- Li3NbO4 in Pmn21, (010) surface, 11.2 Å film: DFT-LDA electron affinity 1.4 eV
- titanium vanadium tin sulfide Ti2VSn2S10 in C2/m, monoclinic, freestanding sheet, 1 layer: HSEsol (remark: doubtful: this k-mesh is coarse for a metal) electron affinity 5.9 eV
- YMoN3 in P21/m, (010) surface, 7.3 Å film: r2SCAN meta-GGA electron affinity 2.9 eV
- magnesium mercury beryllium sulfide MgHgBeS3 in P3m1, trigonal, (11-20)-oriented surface, 3.9 Å film: DFT (PBEsol) electron affinity 3.5 eV
- LuNaPo2 (11-20) in R-3m, rhombohedral, 6.6 Å film: PBEsol+D3 electron affinity 3.4 eV
- strontium cadmium oxide Sr2CdO3 in Immm, orthorhombic, (010)-oriented surface, 10.1 Å film: r2SCAN meta-GGA electron affinity 1.7 eV
- MgZnS2 in Pnma, (001) surface, 13.7 Å film: r2SCAN+D3(BJ)-ATM electron affinity 3.0 eV
- gallium aluminum sulfide GaAlS3, freestanding sheet: BLYP electron affinity 3.5 eV
- ZrSSe in P2/m, monoclinic, freestanding sheet, 2 layers: HSE06+D3 electron affinity 5.2 eV
- HfCs2Cl4Br2 (100) in C2/m, monoclinic, 19.1 Å film: r2SCAN meta-GGA electron affinity 2.2 eV
- cesium lithium antimonide CsLi2Sb in Pmmn, orthorhombic, (100)-oriented surface, 4.8 Å film: DFT-LDA electron affinity 1.3 eV
- trigonal dilithium hexafluorozirconate (10-11), 9.5 Å film: HSE06 hybrid DFT electron affinity 2.7 eV